Calculated properties

a free-standing (100) film of 8 cation layers cut from rock salt (Fm-3m) MgO (at +2% biaxial strain, bare) was studied in r²SCAN+rVV10 (remark: not checked against measurements; the k-mesh can miss a band edge), where its ionisation energy (mean of both faces) equals 5.46 eV, its electron affinity (mean of both faces) equals 1.32 eV and its calculated band gap (counting any surface states) equals 4.15 eV.

an isolated system of one neutral neon atom and one neutral technetium atom (lowest electronic state found) was studied in scalar-relativistic r²SCAN, where its highest occupied orbital energy (1.8 Å apart) equals -3.73 eV, its highest occupied orbital energy (2 Å apart) equals -3.61 eV, its highest occupied orbital energy (2.2 Å apart) equals -3.55 eV, its highest occupied orbital energy (2.4 Å apart) equals -3.53 eV, its highest occupied orbital energy (2.6 Å apart) equals -3.53 eV and its highest occupied orbital energy (2.8 Å apart) equals -3.55 eV.

Within harmonic transition-state theory on rev-vdW-DF2, the reaction CH3C* → CH3* + C* on Hf/N-terminated HfN(100) (remark: this method missed its lab check on barriers; the program warned about an electronic state) is found to have a log10 of the forward rate constant in s⁻¹ (200 °C) of -0.5, a log10 of the forward rate constant in s⁻¹ (300 °C) of 2.0, a log10 of the forward rate constant in s⁻¹ (400 °C) of 3.7 and a log10 of the backward rate constant in s⁻¹ (300 °C, per site at unit coverages) of -1.1.

VO(O2)2(OH)²⁻ (aq) (roughly pentagonal pyramidal, singlet, ligand bound by 4 O; ligand, in any protonation state: peroxide) was studied in B3LYP-D4/C-PCM with no outer waters, where its highest harmonic wavenumber equals 3799 cm-1.

The reaction SiMe3(NMe2) → SiMe3* + NMe2* (SiMe3(NMe2) = (dimethylamino)trimethylsilane) on bare amorphous HfO2 substrate (1.19 nm² cell, gas at 10 Pa) was studied in transition-state theory on ωB97M-V//r²SCAN+rVV10 (remark: r2SCAN+rVV10 missed its lab check on sticking probabilities; a lower path may exist; one patch of a glass that a learned potential made), where its log10 of the net rate per site in s⁻¹, ignoring competing reactions (150 °C) equals 2.5, its log10 of the net rate per site in s⁻¹, ignoring competing reactions (250 °C) equals 4.0, its log10 of the net rate per site in s⁻¹, ignoring competing reactions (350 °C) equals 4.2 and its log10 of the net rate per site in s⁻¹, ignoring competing reactions (450 °C) equals 3.6.

Within r²SCAN+rVV10, pyridine adsorbed on Ru(0001), with a quarter layer of O in hcp hollows (2×2) (coverage 0.99 per nm², intact) (remark: not checked against measurements) is found to have an adsorption energy (negative if bound) of -1.59 eV.

Within optB88-vdW//rev-vdW-DF2, the reaction Ti(N(CH3)2)* + H* → Ti* + HN(CH3)2* on Al-terminated γ-TiAl(110) (remark: the same calculation in rev-vdW-DF2 missed its lab check; the saddle is only one stage's, and another may be higher; DFT didn't follow the whole path) is found to have an activation barrier from the separately adsorbed reactants of 1.41 eV.

MoO2(NH3)Cl* → MoO2(NH2)Cl* + H* on the Mo/N-terminated β-Mo2N(001) surface was studied in RPBE//rev-vdW-DF2 (remark: this method puts whole depositions too far uphill), where its reaction energy (each species adsorbed separately) equals -0.83 eV.

the reaction cyclo[CCHCH2CHCHCHCH2CH]* + O* → cyclo[CCCH2CHCHCHCH2CH]* + OH* on Rh(111) was studied in harmonic transition-state theory on r²SCAN+rVV10//rev-vdW-DF2 (remark: the same calculation in rev-vdW-DF2 missed its lab check on barriers; the slab's lower magnetic state isn't used), where its log10 of the forward rate constant in s⁻¹ (200 °C, per site at unit coverages) equals -0.6, its log10 of the forward rate constant in s⁻¹ (300 °C, per site at unit coverages) equals 1.9, its log10 of the forward rate constant in s⁻¹ (400 °C, per site at unit coverages) equals 3.6 and its log10 of the backward rate constant in s⁻¹ (300 °C, per site at unit coverages) equals 2.6.

Within ωB97M-V//ωB97X-D3(BJ), gaseous SnH2(NH3) (name: amminedihydridotin) is found to have a Sn 5p share of the extra electron's orbital in the fragmented anion of 99 % and a root-mean-square radius of the extra electron's orbital in the fragmented anion of 2.2 Å.

Within PBE0-D3(BJ), the gas-phase reaction Mo(CO)6 → Mo(CO)5 + CO (remark: this method missed its lab check) is found to have a bond dissociation enthalpy at 298 K of 170.3 kJ/mol and a reaction entropy at 298 K and 1 bar of 167 J/(mol K).

An In atom (bonded to 5 O at 2.05 to 2.21 Å) in reduced-density amorphous InGaZnO4 (ρ = 4.75 g cm⁻³) (defect-free, quenched sample 1) was studied in r2SCAN meta-GGA (remark: such values missed their lab check, which had only other elements; a learned potential made the glass), where its quadrupole coupling C_Q of ¹¹⁵In equals 306 MHz and its field-gradient asymmetry η equals 0.80.

Hf0.5Zr0.5O2:Si (Pca2₁, Si on 6.25% of cation sites) ((111) film at 0% biaxial strain, one quasi-random Hf15Zr15Si2O64 cell) was studied in r2SCAN meta-GGA (remark: not checked against measurements), where its mean static permittivity (at fixed strain) equals 25.7, its static permittivity normal to the film (at fixed strain) equals 26.1, its mean optical permittivity equals 4.74, its static permittivity along the long axis a (at fixed strain) equals 19.3, its static permittivity along b (at fixed strain) equals 28.7 and its static permittivity along the polar axis c (at fixed strain) equals 29.2.

Within r²SCAN+rVV10//rev-vdW-DF2, *Ir(CH2CHCH2)2 → *Ir(CH2CHCH2)(CH2CCH2) + *H over Ir(211) (remark: the same calculation in rev-vdW-DF2 missed its lab check) is found to have an activation barrier from the adsorbed reactant of 0.57 eV.

Zr-doped layered hexagonal AlN with charge-compensating cation vacancies (Zr on 12.5%, vacancies on 4.17% of cation sites), layers held flat (stress-free, one quasi-random Al40Zr6N48 cell) was studied in GGA-PBEsol (remark: not checked against measurements), where its lattice constant a equals 3.360 Å and its lattice constant c equals 4.244 Å.

Within r2SCAN meta-GGA, interstitial O2 in a-InGaZnO with In:Ga:Zn = 2:1:2 (at a site beside a void where it rests at charge 0 as a triplet O2 molecule, with O bonded to no metal, and O bonded to Zn at 2.44 Å, Fermi level at the conduction band minimum, against O2 gas) (remark: a learned potential made the glass; not checked against measurements, and a related check on crystals missed; without dispersion; one site in one model; in a larger cell the conduction band may take its electrons; includes a lasting rearrangement of the glass) is found to have a formation energy (charge -2) of 0.19 eV.